Simulation summary

rhombohedral HgRuSrH6 (R3m)
functional: hybrid DFT (HSE06)
remark: without LO-TO splitting
highest phonon wavenumber at q = 0 (without LO–TO splitting): 1891 cm^-1

monoclinic SnCaCu2Se3S (Cm)
functional: DFT (LDA)
volume: 24.0 Å3/atom

triclinic RbSeO4 (P-1)
functional: DFT-PBEsol
remark: without LO-TO splitting
highest phonon wavenumber at q = 0 (without LO–TO splitting): 932 cm^-1

gamma AlTi
functional: DFT-PBEsol
lowest zone-center optical phonon frequency (negative if imaginary): 306.4 cm^-1